Calculated properties

Within r²SCAN, Pr$_2$Pd$_2$Cd [P4/mbm] (remark: metallic, and in good metals electrons carry most of the heat) is found to have a Pugh's ratio B/G of 2.82, a speed of sound (longitudinal) of 3.69 km/s, a sound velocity v$_T$ (shear mode) of 1.81 km/s, a Debye velocity of 2.03 km/s, a Θ$_D$ of 209 K and a κ$_L$,min of 0.49 W/(m·K).
Within r²SCAN, Ca3Ni6IrB2 [R-3m] is found to have a density of states at the Fermi energy including spin-orbit interaction of 0.55 per eV per atom and a binding energy per atom relative to free atoms (SOC included) of 4.75 eV per atom.
Within r²SCAN, Sr$_2$YbCu$_2$O$_4$Cl$_2$ [I4/mmm] is found to have a shortest Cu–O bond length of 1.96 Å, a shortest Yb–O bond length of 2.46 Å, a shortest Sr–O bond length of 2.63 Å and a shortest Cu–Cl bond length of 3.01 Å.
Within r²SCAN, Ba3Au3Al [C2/m] is found to have a shortest Au–Al bond length of 2.56 Å, a first-neighbor distance r(Au–Au) of 3.07 Å and a shortest Ba–Au bond length of 3.35 Å.
Within r²SCAN, Pd15Zn4Bi [P4/mmm] is found to have a Pd 4d partial density of states at the Fermi level per eV per Pd atom of 0.92, a Zn 3d partial density of states at the Fermi level per eV per Zn atom of 0.013, a Bi 6s partial density of states at the Fermi level per eV per Bi atom of 0.038 and a Bi 6p partial density of states at the Fermi level per eV per Bi atom of 0.28.
NiTiF$_6$ [R$\bar{3}$] was studied in r2SCAN+U, where its shortest Ti–F bond length equals 1.87 Å and its shortest Ni–F bond length equals 2.00 Å.
Within r²SCAN, YbSc$_3$(BO$_3$)$_4$ [P$\bar{1}$] is found to have an Yb magnetic moment of 0.94 μ_B.
Within r²SCAN, Sr$_3$Zn$_4$Ga$_2$ [C2/m] is found to have a mean atoms-in-molecules (AIM) charge on Sr of 1.28 e, a mean atoms-in-molecules (AIM) charge on Zn of -0.57 e and a mean atoms-in-molecules (AIM) charge on Ga of -0.78 e.